Calculated properties

## GaN (gallium(III) nitride), gallium-site lithium adjacent to nitrogen-site phosphorus, lowest formation energy configuration for each q
DD-r²SCAN results
remark: not checked against measurements
lowest principal value of the elastic dipole (positive if it expands the crystal) (charge -1, Fermi level at the valence band top): 10.1 eV
middle principal value of the elastic dipole (positive if it expands the crystal) (charge -1, Fermi level at the valence band top): 18.0 eV
highest principal value of the elastic dipole (positive if it expands the crystal) (charge -1, Fermi level at the valence band top): 18.0 eV

## a free-standing (001) film of 6 cation layers cut from polar orthorhombic (Pca21) ZrO2, polar axis c, 1×2 cell, with 2 × (OH⁻ added on the positive face and H⁺ added on the negative face), doped with 1 Ba for Zr and 1 O vacancy per 53 Å² cell, dopants in the middle layers
PBEsol on r²SCAN+rVV10 geometries results
remark: not checked against measurements
solution energy (taking up rock-salt BaO and giving off monoclinic ZrO2): 0.205 eV per Ba

## Cl-terminated Si(100)-(2×1), one Cl per dimer atom, etch step F(g) → F (on the site's own Si), with the surface's Si-Si (the named bond) parted (the first reaction of F• near the Si-Si back bond of (*Si)2SiCl2; once the site has reacted with 1 Cl2), in-plane supercell area: 1.18 nm2
HSE06-D3(BJ)//r²SCAN+rVV10 results
remark: not checked against measurements; includes the strain of a crowded layer
adsorption energy before reaction (negative if bound): -0.32 eV

## amorphous SiO2 with 4.1 OH per nm², reaction O-H* + O-GeMe3* → (O)2GeMe2* + CH4 (later ligand exchange; following O-H* + GeMe4 → O-GeMe3* + CH4; the grafted Ge is bonded to one O of the surface), 1.45 nm² cell
HSE06-D3(BJ)//r²SCAN+rVV10 with a CCSD(T) cluster correction results
remark: r2SCAN+rVV10 missed its lab check on barriers; one patch of a glass that a learned potential made
activation barrier: 2.41 eV
reverse barrier (from the adsorbed products): 2.74 eV

## amorphous Si3N4 slab bearing 4.3 NH2 and 4.3 NH per square nanometer of surface, etch step (*N)2SiF2 + HF(g) + HF(g) → (*N)SiF3 + *NH + HF(g) (HF breaking the Si-N back bond, with a second HF as the proton's relay; once the site has reacted with 1 HF), Si site with initial bond lengths Si-F 1.59, 1.60 Å and Si-N 1.71, 1.73 Å, breaking the 1.71 Å bond, 1.16 nm² cell
r²SCAN+rVV10 results
remark: not checked against measurements; a proton is already shared or passed in the adsorbed state; one patch of a glass that a learned potential made; one site of one small amorphous model; the surface is metastable, as it has a lower form
co-adsorption energy of both molecules before reaction (negative if bound): -1.67 eV

## Ru (P63/mmc), free-standing 2.99 nm thick (0001) film, 14 atomic layers, with 7.9 F atoms/nm² adsorbed in an ordered layer on the top face
RPBE on rescaled r²SCAN geometries results
density of states at the Fermi level (per atom of the conductor): 0.995 states/(eV atom)

## reaction ScCp2Cl* → Sc(cyclo[CCHCHCHCH])CpCl* + H* on Al/Sc-terminated Al3Sc(111) precovered with 2.5 (Cp) per nm², periodic surface cell of 2.03 square nanometres
optB88-vdW//rev-vdW-DF2 results
remark: the same calculation in rev-vdW-DF2 missed its lab check on clean surfaces' barriers; an adsorbed state may be short-lived; the surface itself rearranges
activation barrier from the adsorbed reactant: 1.20 eV

## fluorinated beta-Ga2O3(010), 11.6 F/nm², ligand transfer F* + AlCl2(CH3) → Cl* + AlFCl(CH3), which hands Cl to a top Ga atom (originally bonded to 3 F and 2 O), in-plane supercell area: 1.37 nm2
rev-vdW-DF2//r²SCAN+rVV10 results
remark: r2SCAN+rVV10 missed its lab check on barriers; a higher saddle may lie on the way; a lower path may exist; a more strongly bound state lies off this path; the surface is metastable, as it has a lower form
overall barrier (largest rise from any state to a later one, desorption included): 1.59 eV

## monoclinic ZrO2 (P21/c), C on O's site next to N on O's site, charge +3, at a 3-fold site of O, C1 symmetry, atom: the defect's N, with 1 C and 3 Zr as neighbours
r2SCAN results
on-site force constant (stiffest axis, with all other atoms held): 104.1 eV/Å²
on-site force constant (middle axis, with all other atoms held): 7.36 eV/Å²
on-site force constant (softest axis, with all other atoms held): 6.23 eV/Å²

## bare amorphous InGaZnO4, band of the antisymmetric deformation of CH3 bonded to Al (4 modes per cell) at the reacting site before the step AlMe2* → AlMe* + Me* (earlier: AlMe3 monomer dissociates at its bond to Me), slab model with a cell area of 1.2 nm²
PBEsol results
remark: not checked against measurements; one small patch, and a learned potential made the glass; rough, from few k-points
infrared intensity (per cell, summed over both in-plane directions): 22 km/mol

## gaseous InH2Ph, name: dihydrido(phenyl)indium
binary-encounter-Bethe (BEB) theory on G0W0 levels//ωB97X-D3(BJ) results
remark: this method missed its lab check
peak total electron-impact ionization cross section: 19.4 Å²

## zinc-blende aluminium phosphide, aluminum-site copper
r²SCAN with HSE06 band edges results
remark: a further charge may be stable; this method missed its lab check
highest stable charge: 0.00 e
lowest stable charge: -2 e

## adsorbate-free Al(111), reaction TaCl5 → TaCl4* + Cl* (dissociative adsorption), 1.10 nm² simulation cell
transition-state theory on r²SCAN+rVV10 results
remark: this method missed its lab check on barriers
log10 of the rate constant of crossing the barrier in s⁻¹ (from the adsorbed state, 100 °C): 11.7
log10 of the rate constant of crossing the barrier in s⁻¹ (from the adsorbed state, 200 °C): 11.9
log10 of the rate constant of crossing the barrier in s⁻¹ (from the adsorbed state, 300 °C): 12.1
log10 of the rate constant of crossing the barrier in s⁻¹ (from the adsorbed state, 400 °C): 12.2

## monoclinic hafnium dioxide, hafnium-site barium adjacent to copper in an interstitial position, charge +1, spin 1, about C1 symmetry, nucleus: O with 1 Cu at 1.93 Å and 3 Hf at 2.12 to 2.19 Å, 1.93 Å from the atom with the most spin
r²SCAN on HSE06 geometries results
remark: in a test radical the isotropic part was over 25% off the all-electron value
isotropic ¹⁷O hyperfine coupling a: -19.5 MHz
axial ¹⁷O hyperfine coupling b (A∥ = a + 2b): -9.95 MHz

## corundum (aluminium oxide), oxygen-site fluorine adjacent to aluminum-site zirconium, charge -1, spin 1/2, about C1 symmetry, nucleus: O with 4 Al at 1.86 to 1.99 Å, 3.27 Å from the atom with the most spin
r²SCAN on HSE06 geometries results
remark: in a test radical the isotropic part was over 25% off the all-electron value
isotropic ¹⁷O hyperfine coupling a: -22.9 MHz
axial ¹⁷O hyperfine coupling b (A∥ = a + 2b): -2.57 MHz

## an extra Ni atom in amorphous SiOCN with 11% H, mean over cells' lowest sites
PBEsol on r²SCAN geometries results
remark: not checked against measurements; the glass is a bond-switching model
transition level above valence band (+1/0): 0.64 eV

## Ti(C6H6)2* → Ti(C6H6)* + C6H6* on the Si/Ti-terminated C54-TiSi2(131) surface, indexed with a < b < c
r²SCAN+rVV10//rev-vdW-DF2 results
remark: the same calculation in rev-vdW-DF2 missed its lab check; the saddle is mainly another motion than the bond's breaking
activation barrier from the adsorbed reactant: 0.59 eV
energy of the transition state relative to the gas-phase reactant: -0.90 eV

## the gas-phase ligand exchange NbI5 + SiCl4 → NbClI4 + SiCl3I
PBE0-D3(BJ)//ωB97X-D3(BJ) results
remark: not checked against measurements
activation enthalpy at 298 K (from separated reactants, singlet path): 85.2 kJ/mol

## Mo (Im-3m), randomly placed Ru atoms on Mo sites, 12.0 per 100 lattice sites
r²SCAN on PBEsol geometries results
rough share of the projected density of states at the Fermi level (on Mo): 79 %
rough share of the projected density of states at the Fermi level (on Ru): 21 %

## B1 yttrium monosulphide
r²SCAN + SOC + Boltzmann transport results
remark: the same calculation in r2SCAN missed its lab check
phonon-limited resistivity at 295 K: 23.7 μΩ cm
phonon-limited resistivity at 373 K: 30.3 μΩ cm

## AlN (aluminium nitride), aluminum-site scandium adjacent to hydrogen in an interstitial position, charge -1, atom: N with 3 Al at 1.83 to 1.88 Å and 1 Sc at 2.07 Å, 2.1 Å from the defect
HSE06 ΔSCF on r²SCAN geometries results
remark: such values missed their lab check
core-level N 1s binding-energy shift (relative to the perfect crystal): -1.22 eV

## amorphous Ga-Zn oxide (Ga:Zn = 1:2), O atom (neighbours Zn at 1.90 Å (which has 4 O), Zn at 1.96 Å (4 O), Zn at 1.96 Å (4 O); 5.65 Å from the defect) at an O vacancy holding one H (charge 0; as H on metal; the missing O was bonded to 2 Ga and 1 Zn; nearest metals Zn at 1.6 Å, Ga at 2.0 Å, Ga at 2.6 Å, Ga at 3.2 Å and Zn at 3.2 Å)
HSE06 on r²SCAN geometries results
remark: a learned potential made the glass; it may ionize in a larger cell; this form is never the stable one in HSE06
net s spin on the atom (in its PAW sphere): 0.006 electrons
net p spin on the atom (in its PAW sphere): 0.048 electrons

## the gas-phase protolysis GeH3I + HI → GeH2I2 + H2
transition-state theory with Eckart tunneling on PW6B95-D3(BJ)//ωB97X-D3(BJ) results
remark: the same calculation in ωB97M-V missed its lab check on rates
log10 of the rate constant in cm³ molecule⁻¹ s⁻¹ (100 °C, high-pressure limit): -32.5
log10 of the rate constant in cm³ molecule⁻¹ s⁻¹ (200 °C, high-pressure limit): -28.3
log10 of the rate constant in cm³ molecule⁻¹ s⁻¹ (300 °C, high-pressure limit): -25.6
log10 of the rate constant in cm³ molecule⁻¹ s⁻¹ (400 °C, high-pressure limit): -23.6

## attack of aqueous HF on Si(SiH3)3–H (molecular model of Si) with Si–H bond rupture, 1 M etchant, 6 more waters treated explicitly, associative channel
LC-ωPBE-D3(BJ)/SMD//B3LYP-D4 results
remark: this method missed its lab check
Gibbs energy barrier at 25 °C (largest rise from the reactants or any minimum reached first): 100.2 kJ/mol
log10 of the Eyring rate per bond in s⁻¹ (25 °C, 1 mol/L of etchant): -4.8

## SiC (carborundum) (#216), Si-site Al at the 30° C-core Shockley partial, Burgers vector 1/6⟨112⟩, line along ⟨110⟩, glide plane (111), core structure: glide set, with its core atoms paired along the line, one defect per 12.3 Å of line
r2SCAN results
remark: this method missed its lab check in Si
binding energy to the dislocation (positive if they attract, charge -1): 0.41 eV

## product complex (PC) for the ligand exchange NbH3Cl2(g) + SiH4(g) → NbH4Cl(g) + SiH3Cl(g), spin-zero state
ωB97M-V//ωB97X-D3(BJ) results
remark: not checked against measurements
enthalpy at 298 K relative to the separated reactants: 50.0 kJ/mol

## interstitial H in amorphous In-Si-O with an In/Si atomic ratio of 5/1
HSE06 results
remark: a learned potential made the glass; not checked against measurements
standard deviation over sites of the lowest single-hop barrier (charge +1, the proton moves to another O): 0.29 eV

## rutile stannic oxide (#136), tin-site cadmium, charge +1, spin 3/2, about C1 symmetry, nucleus: Sn with 6 O at 1.99 to 2.11 Å, 2.11 Å from the atom with the most spin
HSE06 results
remark: the isotropic part lacks core polarization
isotropic ¹¹⁹Sn hyperfine coupling a: 51.5 MHz
axial ¹¹⁹Sn hyperfine coupling b (A∥ = a + 2b): 1.68 MHz

## Si–N bond cleavage in the silicon nitride cluster model Si(NH2)(OH)2-NH2 by two HF molecules in aqueous solution, microsolvated by 3 additional H2O, c(preassociated etchant) = 1 mol/L, associative path
ωB97M-V/SMD//B3LYP-D4 results
remark: this method missed its lab check
electronic energy of the reactant complex relative to the separated reactants: -77.7 kJ/mol
electronic energy of the first transition state relative to the separated reactants (Si-F forms): -58.6 kJ/mol
electronic energy of the first intermediate relative to the separated reactants (adduct): -123.8 kJ/mol
electronic energy of the second transition state relative to the separated reactants (2 H transfers): -109.8 kJ/mol
electronic energy of the second intermediate relative to the separated reactants (adduct): -170.3 kJ/mol
electronic energy of the third transition state relative to the separated reactants (Si-F forms): -134.1 kJ/mol

## GaAlAs2:Mg (P-4m2, 12.5% of Ga sites, [Mg] = 1.4×10²¹ cm⁻³), ordered alloy, periodic dopants in charge state q = 0, undoped lattice parameters from r2SCAN, w/o SOC
TASK on r²SCAN geometries results
remark: not checked against measurements
energy of the conduction valley at Γ relative to the band edge (undoped host): 0.159 eV
change on doping in the energy of the conduction valley at Γ relative to the band edge: 0.032 eV
energy of the conduction valley at 0.94 of the way from Γ to M relative to the band edge (undoped host): 0.352 eV
change on doping in the energy of the conduction valley at 0.94 of the way from Γ to M relative to the band edge: -0.098 eV

## sphalerite-type GaN with Sr and Si occupying 4.17% and 4.17% of the cation sublattice, respectively, σ = 0, single SQS configuration, Ga44Sr2Si2N48
LDA results
remark: not checked against measurements
energy relative to the wurtzite phase: 29.2 meV per formula unit

## adsorbate-free Ir(111), band of the C-C stretch of CH bonded to two C and Ru (the higher in wavenumber of 2 such; 2 modes per cell) at the reacting site after the step RuCp2 → Ru(C5H5)* + C5H5*, slab model with a cell area of 1.0 nm²
PBEsol results
remark: such values missed their lab check in r2SCAN+rVV10; the product may have lower forms
harmonic wavenumber (intensity-weighted mean): 1355 cm-1